DFT results

We ran GGA-PBEsol on the (11-20) surface of Hf4GaAsN2 in P-6m2 (8.2 Å film) and found that its density of states within about 0.2 eV of the Fermi level is 0.485 states/eV per atom.

When a substitutional Hg impurity at the In site (next to 4 Ga and 8 In) in In$_6$GaBi in #123 (sublattice concentration 1/24) is calculated with HSE (remark: doubtful: it includes the strain energy of another functional's geometry), the substitution energy is -0.12 eV.

When the (001) surface of NbPt2Pd6 in C2/m (11.8 Å film) is calculated with HSE, the density of states within about 0.2 eV of the Fermi level is 0.539 states/eV per atom.

When HgZn$_4$SeTe$_4$ in #160 is calculated with Stillinger-Weber (force field), the volume is 28.1 Å³/atom.

We ran GGA-PBEsol on a thin film exposing the (110) face of Fe$_4$Ge (~9 Å thick) and found that its lattice constant a is 2.958 Å, its lattice constant b is 8.748 Å, its mean distance to the nearest neighbour is 2.401 Å and its height between the outermost atoms is 7.777 Å.

When Fe$_2$Ru$_3$CoAl$_6$ in #38 is calculated with PET-OMat-S (machine-learned potential), the formation energy is -0.53 eV/atom.

We ran LDA on MnCr3Pt12 in Im-3m and found that its volume is 14.1 Å³/atom.

When the (110) surface of V2WFe in Fm-3m (10.4 Å film) is calculated with r2SCAN+rVV10 (remark: doubtful), the work function is 4.83 eV.

When a (100) slab of Sr$_2$TeH$_2$ in #139 (film thickness 10.3 Å) is calculated with GGA-PBEsol, the surface energy is 0.98 J/m2.

We ran HSE on Hf$_2$Cu$_2$SnSiAsP in #24 (remark: doubtful: it includes the strain energy of another functional's geometry) and found that its formation energy is -0.55 eV/atom.

When the (11-20) surface of RbAlPH in P63mc (4.0 Å film) is calculated with r²SCAN, the electron affinity is 1.19 eV.

When a substitutional Bi impurity at the Te site (site 5 of 7) in HfZr$_3$SeTe$_7$ in #6 (sublattice concentration 1/14) is calculated with HSE06+D3(BJ), the density of states within about 0.4 eV of the Fermi level is 0.196 states/eV per atom.